With MS2, we obtain for V(Se)[0] in a sheet of S4 Se2 Zr3 (simulation box of 27 atoms) a work function of 5.1 eV.
With DFT (PBE), we obtain for a sheet of Ge4 S1 Se4 Te3 (remark: doubtful) a work function of 5.2 eV.
Calculations on a (001)-oriented B1 lutetium monosulfide surface (21.2-Å-thick slab) with DFT (PBEsol) yield a work function of 2.5 eV.
With DFT (PBEsol), we obtain for the (100) surface plane of palladium nickel germanide (PdNiGe2) (Pmn2_1, #31) (5.3-Å-thick slab) a work function of 4.4 eV.
With PBE+D3(BJ), we obtain for a sheet of ordered Zr0.5Ti0.5Se2 (P2/m, #10) (N = 2 layers) a work function of 5.3 eV.
Calculations on a sheet of cobalt nickel oxide (CoNiO4) (P2/m, #10) (1L nanosheet) with PBE+D3(BJ) yield a work function of 7.7 eV.
Calculations on the (110) surface plane of iridium(IV) oxide (IrO2) (P4_2/mnm, #136) (6.3-Å-thick slab) with r2SCAN+D3(BJ) yield a work function of 6.0 eV.
Calculations on a (010)-oriented C1 N2 Ta2 W1 surface (Amm2, #38) (8.8-Å-thick slab) with vdW-DF yield a work function of 4.1 eV.